RPBE on r²SCAN geometries predicts that Ir diffusing by the vacancy mechanism in HfN in Fm-3m, no. 225 (on the N sublattice, in a pair with one N vacancy) (remark: not checked against measurements) has a solute-vacancy binding energy (positive if they attract) of 0.02 eV. optB86b-vdW on r²SCAN geometries gives Sb migration by the vacancy mechanism in Ru2Al3 in I4/mmm (on Al's site, paired with a vacancy of Al) (remark: not checked against measurements) a solute-vacancy binding energy (positive if they attract) of 0.68 eV. optB86b-vdW on r²SCAN geometries predicts that Re diffusing by the vacancy mechanism in RuSi in Pm-3m, no. 221 (on the Ru sublattice, in a pair with one Ru vacancy) (remark: not checked against measurements) has a solute-vacancy binding energy (positive if they attract) of -0.12 eV. optB86b-vdW on r²SCAN geometries predicts that Bi diffusing by the vacancy mechanism in TaSi<sub>2</sub> in P6<sub>2</sub>22, no. 180 (on the Si sublattice, in a pair with one Si vacancy) (remark: not checked against measurements) has a solute-vacancy binding energy (positive if they attract) of 0.93 eV. PBEsol on r²SCAN geometries predicts that Ti diffusing by the vacancy mechanism in MoP in P-6m2, no. 187 (on the Mo sublattice, in a pair with one Mo vacancy) (remark: not checked against measurements; a structure wasn't relaxed in its final electronic state) has a solute-vacancy binding energy (positive if they attract) of 0.02 eV. RPBE on r²SCAN geometries gives Hf diffusing by the vacancy mechanism in MoN in Pnma, no. 62 (substituting for Mo, with an Mo vacancy partner, cell setting b < c < a) (remark: not checked against measurements; the perfect host can distort, which makes this less sure; a structure wasn't relaxed in its final electronic state) a solute-vacancy binding energy (positive if they attract) of 0.48 eV. PBEsol on r²SCAN geometries predicts that Fe diffusing by the vacancy mechanism in TiC in Fm-3m, no. 225 (on the Ti sublattice, in a pair with one Ti vacancy) (remark: not checked against measurements) has a solute-vacancy binding energy (positive if they attract) of 0.77 eV. r2SCAN gives Ir migration by the vacancy mechanism in TiAl3 in I4/mmm (starting from Ir on Al's site and a vacancy of Al, whose lowest pair has Ir moved to Ti's site) (remark: not checked against measurements; the host rearranges differently round the pair and the lone vacancy) a solute-vacancy binding energy (positive if they attract) of 0.46 eV. optB86b-vdW on r²SCAN geometries predicts that K diffusing by the vacancy mechanism in PtAl<sub>2</sub> in Fm-3m, no. 225 (on the Al sublattice, in a pair with one Al vacancy) (remark: not checked against measurements; the host rearranges differently round the pair and the lone vacancy) has a solute-vacancy binding energy (positive if they attract) of 1.33 eV. r2SCAN gives Os migration by the vacancy mechanism in NiSi2 in Fm-3m (on Ni's site, paired with a vacancy of Ni) (remark: not checked against measurements) a solute-vacancy binding energy (positive if they attract) of 0.03 eV. RPBE on r²SCAN geometries gives Mg migration by the vacancy mechanism in Ni2Al3 in P-3m1 (on Al's site, paired with a vacancy of Al) (remark: not checked against measurements; the host rearranges differently round the pair and the lone vacancy; in the lowest pair an atom of Ni has filled the Al vacancy and left its own site empty) a solute-vacancy binding energy (positive if they attract) of 0.25 eV. r2SCAN gives La diffusing by the vacancy mechanism in TaB<sub>2</sub> in P6/mmm, no. 191 (on the Ta sublattice, in a pair with one Ta vacancy) (remark: not checked against measurements; the ideal crystal is unstable in this method) a solute-vacancy binding energy (positive if they attract) of 0.00 eV. RPBE on r²SCAN geometries gives Pd diffusing by the vacancy mechanism in RhAl in Pm-3m, no. 221 (on the Al sublattice, in a pair with one Al vacancy) (remark: not checked against measurements; may not be converged with the cell's size) a solute-vacancy binding energy (positive if they attract) of -0.19 eV. RPBE on r²SCAN geometries gives Y migration by the vacancy mechanism in CoSi2 in Fm-3m (on Co's site, paired with a vacancy of Co) (remark: not checked against measurements; the host rearranges differently round the pair and the lone vacancy; in the lowest pair an atom of Si has filled the Co vacancy and left its own site empty) a solute-vacancy binding energy (positive if they attract) of 1.59 eV. r2SCAN gives In diffusing by the vacancy mechanism in TiSi in Pnma, no. 62 (substituting for Si, with an Si vacancy partner, cell setting b < c < a) (remark: not checked against measurements) a solute-vacancy binding energy (positive if they attract) of 0.30 eV. PBEsol on r²SCAN geometries gives Zr migration by the vacancy mechanism in HfC in Fm-3m (on Hf's site, paired with a vacancy of Hf) (remark: not checked against measurements) a solute-vacancy binding energy (positive if they attract) of 0.06 eV.